First-principles data

crystal	symmetry	system	functional	calculated E_g [eV]	observed
Sr3HfTi2O9	P4/mmm, No. 123	-	HSEsol	3.2	-
hafnium trisulfide	P2_1/m, No. 11	+4.5% biaxial strain in (001), no Poisson relaxation	PBE0	3.0	unstrained HfS3 (ZrSe3 type, P21/m): optical gap 2.8 eV (optical absorption)